When a Pca2_1 HfO2 (001) slab in vacuum (6 cation layers) (polar axis c, 1×2 cell, with 2 × (OH⁻ added on the positive face and H⁺ added on the negative face), doped with 1 N for O and 1 F for O per 52 Å² cell, dopants in the outermost cation layer at the polarization's negative face) is calculated with r2SCAN+rVV10 (remark: not checked against measurements), the mean number of cations bound to NH2 is 2, the mean bond length of NH2 is 2.29 Å, the mean Bader charge of NH2 is -0.59 e, the mean number of cations bound to F is 1, the average bond length d_avg at the F site is 2.000 Å and the average q_Bader(F) is -0.78 e. When the gas-phase reaction LaPhCl2 → LaCl2 + Ph is calculated with ωB97M(2)//PBE0-D3(BJ) (remark: not checked against measurements), the BDE at 298 K is 334.5 kJ/mol. We ran RPBE on r2SCAN+rVV10 geometries on Ru adatom on free-standing 1H-WSe2 monolayer with a WSe_6 vacancy, one W removed with all six nearest Se (remark: the same calculation in r2SCAN+rVV10 missed its lab check; the empty opening is metastable) and found that its adsorption energy at the most stable site, relative to the isolated atom (positive = bound) is 6.06 eV and its energy at the most stable site relative to an adatom on the pristine sheet is -4.46 eV. When RbTe6 (space group C2/c) (geometry optimized at the r²SCAN level, axis convention b < a < c) is calculated with r2SCAN + spin-orbit coupling + Boltzmann transport with a constant mean free path (remark: the same calculation in r2SCAN missed its lab check; without dispersion, so weakly bound layers or chains may lie too far apart; so anisotropic that a polycrystal's value can lie far from the mean; numerically unsure, as it hardly conducts in one direction), the direction-averaged ordinary low-field Hall coefficient RH at 295 K (negative for electrons) is 9.14 ×10⁻¹⁰ m³/C. We ran r2SCAN+rVV10 on vacancy-compensated Sb-doped Pca2₁ ZrO2, Sb on 6.25% of cation sites and vacancies on 1.56% of O sites (stress-free, one Zr30Sb2O63 SQS, homogeneous ferroelectric reversal, oxygen shifting across the cation planes via the Pbcm phase) (remark: not checked against measurements) and found that its switching barrier Eb is 131.3 meV per formula unit, its energy of the switched state referenced to the as-built state, dopants staying on the same sites is 0.3 meV per formula unit and its spontaneous polarization Ps (half the switched charge along c) is 68.4 μC/cm2. When gaseous Ni(CO)3(PMe3) (name: tricarbonyl(trimethylphosphine)nickel) is calculated with ωB97X-D3(BJ), the ZPE correction is 3.794 eV. When Mg/O co-doped Al0.67Sc0.33N (8.33% Mg on metal sites, 8.33% O on anion sites) constrained to the flat-layered hexagonal geometry (cell and ions relaxed to zero stress, single Al28Sc16Mg4N44O4 SQS cell) is calculated with r2SCAN+rVV10 (remark: not checked against measurements), the energy referenced to the wurtzite polymorph is 65.0 meV per formula unit. We ran rev-vdW-DF2 on solid Ga2(tBu-dad)2H2 (molecular solid with P21/c symmetry, 2-formula-unit primitive cell, idealized ordered version of a disordered crystal) and found that its mean r(Ga–N) is 1.997 Å, its smallest intermolecular H–H separation is 2.21 Å, its nearest C–H distance between neighboring molecules is 2.88 Å and its smallest intermolecular C–C separation is 3.70 Å. We ran r2SCAN+rVV10 on rev-vdW-DF2 geometries on an ordered monolayer of the phosphonic acid C12H27O3P (R-PO(OH)2 → RPO3H* + ½ H2, R = dodecyl) on clean copper (100) surface (coverage 3.94 molecules nm⁻², 1 per surface cell) (remark: this kind of calculation missed its lab check; such changes were mostly too negative) and found that its work function change upon coating is -1.43 eV. We ran PBE0-D3(BJ)//ωB97X-D3(BJ) on gaseous AsEt2 (name: diethylarsenic) (remark: not checked against measurements) and found that its vertical ionisation energy (VIE) is 7.78 eV, its vertical electron affinity (VEA) is 0.57 eV, its EA_ad is 0.73 eV and its vertical detachment energy of the anion is 0.75 eV. We ran r2SCAN+rVV10 on anatase TiO2 with 2 Lu for Ti and 1 O vacancy in 8 formula units (lowest arrangement found, stress-free, space group P1) (remark: not checked against measurements; the anatase cell is probably only metastable; the anatase cell is partly reconstructed; 4f levels left out) and found that its normalised weight w_O at the valence band edge is 0.90, its normalised weight w_Ti at the valence band edge is 0.07, its Ti character of the CBM is 0.94 and its O character of the CBM is 0.05. When the Al(SiH3)⁺ + SiH3⁻ channel in the electron-impact ion-pair dissociation of gas-phase Al(SiH3)2 is calculated with PBE0-D3(BJ)//ωB97X-D3(BJ) (remark: not checked against measurements), the thermodynamic threshold energy at 0 K is 7.80 eV.